monoclinic Np₃AlRb₂O₁₂ [C2/m, #12] / r2SCAN+U / magnetic moment 0.00 μB/atom
tetragonal Au₂Ti [I4/mmm, #139] / r²SCAN / magnetic moment 0.00 μB/atom
hexagonal Fe₃Y₂Si [P6₃/mmc, #194] / r²SCAN / magnetic moment 0.00 μB/atom
triclinic PuCu₂O₆ [P-1, #2] / r2SCAN+U+rVV10 / magnetic moment 0.00 μB/atom
cubic RhCoHf₂ [Fm-3m, #225] / r²SCAN / magnetic moment 0.00 μB/atom
monoclinic NpTlNaS₃ [P2₁/m, #11] / r2SCAN+rVV10 / magnetic moment 0.00 μB/atom
tetragonal In₈PtCe₂ [P4/mmm, #123] / r²SCAN / magnetic moment 0.00 μB/atom
trigonal Np₂NiK₃O₉ [P3m1, #156] / r2SCAN+U / magnetic moment 0.00 μB/atom